Calculated properties

| compound | space group | theory | E$_{form}$ [eV/atom] |
|---|---|---|---|
| Sc$_5$TiCu$_4$ | P4/mmm | r2SCAN | -0.19 |
| Ac2ZrN2S2 | I4/mmm | r2SCAN | -2.15 |
| LuSeBr | Pmmn | r2SCAN+rVV10 | -2.08 |
| BaTmAgSe$_3$ | Cmcm | r2SCAN+rVV10 | -1.80 |
| ScZrFeSi$_2$ | C2/m | r2SCAN | -0.75 |
| C$_6$H$_{14}$Cl$_2$N$_2$O$_2$Zn | P$\bar{1}$ | r2SCAN+rVV10 | -0.35 |
| BaIr$_5$Si$_3$ | Cmcm | r2SCAN | -0.63 |
| La$_2$AuO$_4$ | Cmce | r2SCAN | -2.70 |